Crystal; System; Method; Remark; Result
gaseous Ga(CH3)3; -; ωB97X-D3(BJ); -; magnitude of the dipole moment 0.00 D
gaseous MoO2Cl2; -; ωB97X-D3(BJ); -; magnitude of the dipole moment 1.02 D
gaseous SeO2Br2; name: dibromodioxoselenium; ωB97M-V without VV10//ωB97X-D3(BJ); -; permanent electric dipole moment 2.82 D
isolated neutral Ge–As diatomic system; positive sign corresponds to δ+ on As, lowest electronic state obtained; scalar-relativistic r²SCAN; -; "net electric dipole at a pair distance of 0.25 Å 1.25 D; net electric dipole at a pair distance of 0.3 Å 0.99 D; net electric dipole at a pair distance of 0.35 Å 0.76 D; net electric dipole at a pair distance of 0.4 Å 0.57 D; net electric dipole at a pair distance of 0.45 Å 0.75 D; net electric dipole at a pair distance of 0.5 Å 0.41 D"
gaseous MnS; name: manganese monosulfide; ωB97M-V without VV10//ωB97X-D3(BJ); -; permanent electric dipole moment 6.63 D
gaseous GeMe3(acac); acac: acetylacetonato; PBE0-D3(BJ); -; "permanent electric dipole moment 1.61 D; HOMO eigenvalue -6.65 eV; theoretical HOMO–LUMO gap 5.70 eV; zero-point vibrational correction 584.7 kJ/mol; S° at T = 298 K 532 J/(mol K); harmonic frequency of the strongest IR band 1611 cm⁻¹"
gaseous MoCl(OEt); name: chloro(ethoxo)molybdenum; ωB97M-V without VV10//ωB97X-D3(BJ); -; permanent electric dipole moment 3.13 D
an isolated pair of neutral Ca and Ba atoms; lowest electronic state found, positive if the Ba end is positive; scalar-relativistic r²SCAN; the basis may hold a barely bound electron too tightly; net electric dipole at a pair distance of 0.6 Å -4.31 D
isolated neutral Fe–Lu diatomic system; positive sign corresponds to δ+ on Lu, lowest electronic state obtained; scalar-relativistic r²SCAN; -; "net electric dipole at a pair distance of 0.7 Å 3.74 D; net electric dipole at a pair distance of 0.8 Å 2.64 D; net electric dipole at a pair distance of 0.9 Å 2.03 D; net electric dipole at a pair distance of 1 Å 2.08 D; net electric dipole at a pair distance of 1.1 Å 2.17 D; net electric dipole at a pair distance of 1.2 Å 2.12 D"
gaseous ZrHCl3; -; ωB97X-D3(BJ); -; magnitude of the dipole moment 0.07 D
gaseous WF3(OH); name: trifluoro(hydroxo)tungsten; ωB97M-V without VV10//ωB97X-D3(BJ); -; permanent electric dipole moment 3.26 D
gaseous BMe2(OiPr); -; PBE0-D3(BJ); -; "permanent electric dipole moment 1.38 D; HOMO eigenvalue -7.98 eV; theoretical HOMO–LUMO gap 7.76 eV; zero-point vibrational correction 463.7 kJ/mol; S° at T = 298 K 402 J/(mol K); harmonic frequency of the strongest IR band 1390 cm⁻¹"
gaseous CH3B(CH3)SiH3; -; ωB97X-D3(BJ); -; magnitude of the dipole moment 1.39 D
gaseous FeH(CO)4; name: tetracarbonylhydridoiron; ωB97M-V without VV10//ωB97X-D3(BJ); -; permanent electric dipole moment 0.61 D
isolated neutral Ru–I diatomic system; positive sign corresponds to δ+ on I, lowest electronic state obtained; scalar-relativistic r²SCAN; -; "net electric dipole at a pair distance of 0.35 Å -3.35 D; net electric dipole at a pair distance of 0.4 Å -3.40 D; net electric dipole at a pair distance of 0.45 Å -3.78 D; net electric dipole at a pair distance of 0.5 Å -4.15 D; net electric dipole at a pair distance of 0.6 Å 0.47 D; net electric dipole at a pair distance of 0.7 Å 0.63 D"
gaseous ZnCl(NEtMe); -; PBE0-D3(BJ); -; "permanent electric dipole moment 2.41 D; HOMO eigenvalue -6.07 eV; theoretical HOMO–LUMO gap 5.32 eV; zero-point vibrational correction 290.8 kJ/mol; S° at T = 298 K 392 J/(mol K); harmonic frequency of the strongest IR band 2965 cm⁻¹"